Calculated properties

Within DFT-PBEsol, Mo solute substituting for Al at the 60° dislocation with Burgers vector 1/2⟨110⟩ in aluminium in Fm-3m, cubic (b = 1/2⟨110⟩, ξ ∥ ⟨110⟩, (111) glide plane, defect repeated periodically every 8.5 Å along the line) is found to have a nearest-neighbor distance of Mo in the bulk of 2.77 Å and a Löwdin charge of Mo in the bulk of 0.12 e.